the reaction in water in which HF, acting with acetic acid, cleaves the Si–O bond of a Si(OSiH3)F2-OSiH3 cluster used to model SiO2 (with 3 extra water molecules treated explicitly, 1 mol L⁻¹ preassembled etchant, via an associative pathway) was studied in r2SCAN-D4/SMD//B3LYP-D4 (remark: this method missed its lab check; the change with temperature is unreliable), where its log10 of the pseudo-first-order Eyring rate constant per bond in s⁻¹ at 80 °C and 1 mol/L preassociated etchant equals 6.0.